First-principles data

Cs2NaPd3Tl4 (space group R3m, #160) was studied in r2SCAN, where its energy of formation equals -0.20 eV per atom.
Cs3MnS4 (space group P-421c) was studied in PBE, where its density equals 3.30 g/cm³, its energy above competing phases equals 19 meV/atom and its cohesive energy equals 3.23 eV/atom.
Al2BaIr2 (space group I4/mmm, #139) was studied in r2SCAN, where its net moment equals 0.00 μB per atom.
Within r²SCAN+U fit to orders, MnFe2GeO6 (space group R3) (transition: Curie) is found to have a mean-field Curie temperature by the fit to orders of 586 K, a Curie-Weiss temperature by the fit to orders of -696 K and a magnon bandwidth by the fit to orders of 89 meV.
Co2PbY (space group Pmma, #51) was studied in r2SCAN, where its largest atomic moment equals 2.01 μB, its magnetisation equals 0.00 T, its size of the spin polarisation at Fermi level equals 0.0 % and its lead of parallel spins over the best other order equals -14 meV per magnetic atom.
GaLiMn2O6 (space group R3, #146) was studied in r²SCAN+U, where its volume equals 9.3 Å³ per atom.
Within r²SCAN+rVV10, AsMnNi (space group Pnma, #62) is found to have a largest atomic moment of 3.89 μB, a magnetisation of 1.13 T, a size of the spin polarisation at Fermi level of 69 % and a lead of parallel spins over the best other order of 15 meV per magnetic atom.
Within r2SCAN, KO2Yb (space group I-42d, #122) is found to have an energy of formation of -2.57 eV per atom.
Cs2InAlF6 (space group Fm-3m) was studied in r2SCAN, where its net moment equals 0.00 μB per atom.
CuMn2NiSb2 (space group P-4m2, #115) was studied in PBE, where its largest atomic moment equals 3.84 μB, its magnetisation equals 0.94 T, its size of the spin polarisation at Fermi level equals 5 % and its lead of parallel spins over the best other order equals 47 meV per magnetic atom.
Within PBE, cryolite-type Cl6GdNa3 is found to have a largest atomic moment of 6.88 μB, a magnetisation of 0.31 T and a lead of parallel spins over the best other order of 0.0 meV per magnetic atom.
O3ThZn (space group Pnma, #62) was studied in r2SCAN, where its volume equals 12.5 Å³ per atom.
Within r2SCAN, CuLiMnSe2 (space group I-4, #82) is found to have a density of 4.65 g/cm³, an energy above competing phases of 43 meV/atom and a cohesive energy of 3.56 eV/atom.
Within r²SCAN+U, Al2Ni7O10 (space group P-3m1, #164) is found to have a calculated band gap of 1.88 eV.
Mn5Ni3Zr4 (space group Amm2, #38) was studied in r2SCAN, where its density equals 7.32 g/cm³, its energy above competing phases equals 42 meV/atom, its cohesive energy equals 4.65 eV/atom and its states at Fermi level equals 0.76 per eV per atom.
Within PBEsol, NaSr2RhO6 (space group P21/c) (remark: the magnetic order is undecided) is found to have a net moment of 0.00 μB per atom.